First-principles data

Ni, spin-unpolarized | DFT-r2SCAN (remark: doubtful: it includes the strain energy of another functional's geometry) | energy relative to the ferromagnetic start 108.9 meV per Ni atom
Ni4Pd3 (R-3m), spin-unpolarized | WC (remark: doubtful: it includes the strain energy of another functional's geometry) | energy relative to the ferromagnetic start 72.15 meV per Ni atom
gamma-Ni2SiO4, spin-unpolarized | DFT-PBEsol (remark: doubtful: it includes the strain energy of another functional's geometry) | energy relative to the ferromagnetic start 705.5 meV per Ni atom